{"formula": "orthorhombic ordered Pb2SnS1.5Se1.5", "sg": "No. 25", "case": "neutral vacancy on the S sublattice (V_S) (site 1 of 3), 24-atom simulation cell, with respect to the elemental phases", "xc": "PET-OMat-S (machine-learned potential)", "formation energy [eV]": 2.07}
{"formula": "Fe4Pt4Ni5", "sg": "P-1", "case": "neutral Fe vacancy, 26-atom cell, from the pure elements", "xc": "GGA-PBEsol", "remark": "doubtful: it relaxed to a cell whose proportions differ from the given one's by over 8%", "formation energy [eV]": 1.66}
{"formula": "HfTa5C6", "sg": "P4/mmm", "case": "neutral Hf-on-Ta antisite (site 2 of 3), 48-atom cell, from the pure elements", "xc": "SevenNet-0 (machine-learned potential)", "formation energy [eV]": -0.93}
{"formula": "tetragonal Pt1 Rh1 Sc1 Y1", "sg": "No. 99", "case": "neutral vacancy on the Pt sublattice (V_Pt), 32-atom simulation cell, with respect to the elemental phases", "xc": "GGA-PBEsol", "formation energy [eV]": 2.10}
{"formula": "trigonal ordered Mg0.5Cd0.5Se", "sg": "No. 156", "case": "neutral vacancy on the Se sublattice (V_Se) (site 6 of 6), 48-atom simulation cell, with respect to the elemental phases", "xc": "HSE06", "remark": "doubtful: it includes the strain energy of another functional's geometry", "formation energy [eV]": 4.47}
{"formula": "orthorhombic Au1 Pt5 Zn2", "sg": "No. 55", "case": "neutral vacancy on the Au sublattice (V_Au), 32-atom simulation cell, with respect to the elemental phases", "xc": "GGA-PBEsol", "formation energy [eV]": 1.35}
{"formula": "trigonal Mg1 O3 Zn2", "sg": "No. 164", "case": "neutral Zn-on-Mg antisite defect (Zn_Mg), 48-atom simulation cell, with respect to the elemental phases", "xc": "r2SCAN+rVV10", "formation energy [eV]": 2.85}
{"formula": "orthorhombic Al6 As5 Sb1", "sg": "No. 21", "case": "neutral vacancy on the Al sublattice (V_Al) (next to 4 As), 24-atom simulation cell, with respect to the elemental phases", "xc": "GGA-PBEsol", "formation energy [eV]": 3.73}